Computed values

At the r2SCAN+rVV10 level, P21/c HfO₂ (film constrained in plane to the (101) net of the polar phase, biaxially strained by +3%, in its own energetically favored orientation) shows a cell angle beta of 95.6 deg, a volume per cation of 32.82 Å^3 and an average in-plane stress (positive = tensile, negative = compressive) of -8.4 GPa.